Calculated properties

SCAN predicts that the neutral rhodium self-interstitial in intermetallic Rh2Bi (space group Fm-3m, cubic) (24-atom simulation cell, Rh-rich chemical potentials) (remark: doubtful: it includes the strain energy of another functional's geometry) has a formation energy of 0.1 eV.
PBEsol+D3(BJ) predicts that neutral arsenic on the phosphorus site in Al3PAs2 (space group P3m1, trigonal) (24-atom supercell, referenced to the pure elements) (remark: doubtful: it includes the strain energy of another functional's geometry) has a formation energy of 0.2 eV.
r2SCAN+D3(BJ)-ATM gives a neutral oxygen monovacancy (site 4 of 6) in Li4Cd2SiGeO8 (space group Pm, monoclinic) (32-atom supercell, referenced to the pure elements) (remark: doubtful: it includes the strain energy of another functional's geometry) a formation energy of 4.0 eV.
SevenNet-l3i5 (machine-learned potential) gives a neutral N vacancy (site 1 of 3) in Hf4Nb2C3N3 (space group Pm) (24-atom cell, from the pure elements) a formation energy of 2.9 eV.
SevenNet-l3i5 (machine-learned potential) gives a neutral germanium monovacancy in GeSi2O6 (space group C2, monoclinic) (36-atom supercell, referenced to the pure elements) a formation energy of 12.1 eV.
r2SCAN gives a neutral Mg vacancy in MgSnP2 (space group I-42d) (32-atom cell, from the pure elements) a formation energy of 4.4 eV.
MACE-MPA-0 (machine-learned potential) gives a neutral As vacancy (site 3 of 6) in In5AlAs6 (space group P3m1) (36-atom cell, from the pure elements) a formation energy of 2.8 eV.
PBE+D3(BJ) predicts that a neutral N vacancy in Ge2SiN4 (space group I-42d) (28-atom cell, from the pure elements) has a formation energy of 3.3 eV.
BLYP predicts that neutral magnesium on the cobalt site in MgCoGeO4 (space group Imma, orthorhombic) (28-atom supercell, referenced to the pure elements) (remark: doubtful: it includes the strain energy of another functional's geometry) has a formation energy of -4.4 eV.
r2SCAN gives a neutral As vacancy in Sn4As3P (space group Pm-3m) (32-atom cell, from the pure elements) a formation energy of 1.2 eV.
PBEsol gives a neutral Ag vacancy in AgCoAl (space group I4mm) (27-atom cell, from the pure elements) a formation energy of 1.3 eV.
SevenNet-0 (machine-learned potential) predicts that a neutral lanthanum monovacancy in A-La2O3 (O-rich chemical potentials, 30 atoms per supercell, biaxial ε∥ = +2% in (0001)) has a formation energy of 2.7 eV.
PBEsol predicts that a neutral germanium monovacancy in Ti2SiGe (space group P2/m, monoclinic) (24-atom supercell, referenced to the pure elements) (remark: doubtful: it includes the strain energy of another functional's geometry) has a formation energy of 2.1 eV.
RPBE gives a neutral Al-on-In antisite in CuAu-ordered InAlAs2 (space group P-4m2) (32-atom cell, from the pure elements) (remark: doubtful: it includes the strain energy of another functional's geometry) a formation energy of -0.8 eV.
PET-MAD-S 1.6 (machine-learned potential) predicts that neutral indium on the lithium site in LiCuIn2Te4 (lithium copper indium telluride) (space group I-4, tetragonal) (referenced to the elemental phases, 32 atoms per supercell, biaxial ε∥ = +2% in (001)) has a formation energy of 2.1 eV.
SevenNet-l3i5 (machine-learned potential) gives a neutral lattice vacancy in Cu (space group Fm-3m, cubic) (27-atom supercell, referenced to the pure elements) a formation energy of 1.0 eV. In experiments on Cu (Fm-3m), the vacancy formation energy is 1.28 eV (best value from quenching and positron annihilation).
r2SCAN+rVV10 predicts that a neutral selenium monovacancy (site 2 of 2) in Ge4SSe2Te (space group Pm, monoclinic) (32-atom supercell, referenced to the pure elements) has a formation energy of 2.6 eV.
r2SCAN predicts that neutral gallium on the antimony site (site 7 of 7) in Ga4Al3Sb7 (gallium aluminum antimonide) (space group R3m, rhombohedral) (42-atom supercell, referenced to the pure elements) (remark: doubtful) has a formation energy of 1.9 eV.
r2SCAN+D3(BJ) predicts that neutral selenium on the sulfur site in Zr2SSe3 (space group Cm, monoclinic) (36-atom supercell, referenced to the pure elements) has a formation energy of 0.4 eV.
LDA gives a neutral germanium monovacancy in GeSi2C3 (space group P3m1, trigonal) (24-atom supercell, referenced to the pure elements) (remark: doubtful: it includes the strain energy of another functional's geometry) a formation energy of 6.6 eV.
MACE-MPA-0 (machine-learned potential) predicts that a neutral sulfur monovacancy (site 3 of 5) in TaSn4S10 (tantalum tin sulfide) (space group P-3m1, trigonal) (45-atom supercell, referenced to the pure elements) (remark: doubtful: it includes the strain energy of another functional's geometry) has a formation energy of 1.8 eV.
MACE-MPA-0 (machine-learned potential) predicts that a neutral Cu interstitial in WMoS4 (space group P-6m2) (24-atom cell, from the pure elements) (remark: doubtful: it includes the strain energy of another functional's geometry) has a formation energy of 0.9 eV.
MACE-MPA-0 (machine-learned potential) gives a neutral tungsten monovacancy in WMoTe4 (tungsten molybdenum telluride) (space group P-6m2, hexagonal) (24-atom supercell, referenced to the pure elements) (remark: doubtful: it includes the strain energy of another functional's geometry) a formation energy of 1.5 eV.
LDA gives a neutral Si vacancy (site 2 of 4) in LaTi3Si4 (space group Pm) (32-atom cell, from the pure elements) a formation energy of 1.1 eV.